IrCu (space group #123) was studied in WC, where its ρ_0λ within the basal plane equals 4.050 10⁻¹⁶ Ω m² and its ρλ product along [001] equals 5.270 10⁻¹⁶ Ω m².
PdTe2 (space group P-3m1) was studied in DFT (PBEsol), where its ρ_0λ within the basal plane equals 12.52 10⁻¹⁶ Ω m² and its ρλ product along [001] equals 13.54 10⁻¹⁶ Ω m².
AuCuSn2 (space group #164) was studied in DFT-LDA, where its ρ_0λ within the basal plane equals 8.724 10⁻¹⁶ Ω m² and its ρλ product along [001] equals 11.68 10⁻¹⁶ Ω m².
Ta2B (space group P-3m1) (on the lattice of Ta2C) was studied in DFT (r2SCAN), where its ρ_0λ within the basal plane equals 7.849 10⁻¹⁶ Ω m² and its ρλ product along [001] equals 12.21 10⁻¹⁶ Ω m².
gamma-TiAl (space group #123) ((001) in-plane biaxial strain of -1.5%) was studied in DFT (r2SCAN), where its ρ_0λ within the basal plane equals 8.143 10⁻¹⁶ Ω m², its ρλ product along [001] equals 10.81 10⁻¹⁶ Ω m², its ΔE vs. the undeformed cell equals 4.514 meV atom⁻¹ and its mean biaxial stress (tension positive) equals -2.907 GPa.
Within DFT (r2SCAN), α-Ca (-4.5% equibiaxial strain in (001), other strain components zero) is found to have a ρ_0λ within the basal plane of 12.85 10⁻¹⁶ Ω m², a ρλ product along [001] of 13.08 10⁻¹⁶ Ω m², a ΔE vs. the undeformed cell of 22.74 meV atom⁻¹ and a mean biaxial stress (tension positive) of -2.052 GPa.
Within DFT (r2SCAN), InBP2 (space group #166) is found to have a ρ_0λ within the basal plane of 8.485 10⁻¹⁶ Ω m².
Hf2Au (space group #139) ((001) in-plane biaxial strain of +1.6%) was studied in DFT (r2SCAN), where its ρ_0λ within the basal plane equals 19.82 10⁻¹⁶ Ω m², its ρλ product along [001] equals 33.28 10⁻¹⁶ Ω m², its ΔE vs. the undeformed cell equals 5.071 meV atom⁻¹ and its mean biaxial stress (tension positive) equals 2.407 GPa.